{"compound": "Ni5Fe3Mn2", "space_group": "P4/mmm", "method": "MEAM (force field)", "lowest optical phonon at the zone centre (negative if imaginary) [cm⁻¹]": 51.67}
{"compound": "USi3", "space_group": "Pm-3m", "system": "+1% biaxial strain parallel to (001)", "method": "PBEsol", "lowest optical phonon at the zone centre (negative if imaginary) [cm⁻¹]": 180.5}
{"compound": "TaTiRu10", "space_group": "Pmmm", "method": "SevenNet-0 (machine-learned potential)", "lowest optical phonon at the zone centre (negative if imaginary) [cm⁻¹]": -66.28}
{"compound": "GaZnAgS3", "space_group": "Cm", "method": "PET-OMAD-S (machine-learned potential)", "lowest optical phonon at the zone centre (negative if imaginary) [cm⁻¹]": 47.54}
{"compound": "CH6BF4N3", "space_group": "R3m", "system": "at p = 2 GPa", "method": "PET-OMat-S+D3(BJ) (machine-learned potential)", "lowest optical phonon at the zone centre (negative if imaginary) [cm⁻¹]": 34.19}
{"compound": "Ni2AuAl4", "space_group": "R-3m", "method": "MACE-MPA-0 (machine-learned potential)", "lowest optical phonon at the zone centre (negative if imaginary) [cm⁻¹]": 72.79}
{"compound": "NiAu5", "space_group": "C2/m", "method": "PET-OMat-S (machine-learned potential)", "lowest optical phonon at the zone centre (negative if imaginary) [cm⁻¹]": 43.34}
{"compound": "In2Sc2SeS5", "space_group": "Cm", "method": "PET-OMat-S+D3(BJ) (machine-learned potential)", "lowest optical phonon at the zone centre (negative if imaginary) [cm⁻¹]": 31.01}
{"compound": "Hf2TiRu", "space_group": "P4/mmm", "method": "PBEsol", "lowest optical phonon at the zone centre (negative if imaginary) [cm⁻¹]": 87.22}
{"compound": "Sc3CuO", "space_group": "Cmcm", "method": "MACE-MPA-0 (machine-learned potential)", "lowest optical phonon at the zone centre (negative if imaginary) [cm⁻¹]": 78.77}
{"compound": "Rb2SiH6", "space_group": "Fm-3m", "method": "PBEsol", "lowest optical phonon at the zone centre (negative if imaginary) [cm⁻¹]": 89.34, "mean electronic relative permittivity": 3.111, "long-wavelength refractive index (mean over directions)": 1.764, "birefringence (extraordinary less ordinary index)": 0.000}
{"compound": "Ni5Si3", "space_group": "Cmmm", "method": "PET-OMat-S (machine-learned potential)", "lowest optical phonon at the zone centre (negative if imaginary) [cm⁻¹]": -25.44}
{"compound": "CoPd2Ni", "space_group": "I4/mmm", "method": "r2SCAN", "remark": "doubtful: it relaxed to a cell whose proportions differ from the given one's by over 8%", "lowest optical phonon at the zone centre (negative if imaginary) [cm⁻¹]": 135.8}
{"compound": "Mg5PbSe6", "space_group": "C2/m", "method": "MACE-MPA-0 (machine-learned potential)", "lowest optical phonon at the zone centre (negative if imaginary) [cm⁻¹]": 62.56}
{"compound": "VGaO4", "space_group": "Pnc2", "method": "PBEsol", "lowest optical phonon at the zone centre (negative if imaginary) [cm⁻¹]": 137.9, "mean electronic relative permittivity": 7.051, "long-wavelength refractive index (mean over directions)": 2.655}
{"compound": "C2H7N3O2", "space_group": "P-1", "method": "PET-OMAD-S+D3(BJ) (machine-learned potential)", "lowest optical phonon at the zone centre (negative if imaginary) [cm⁻¹]": 70.54}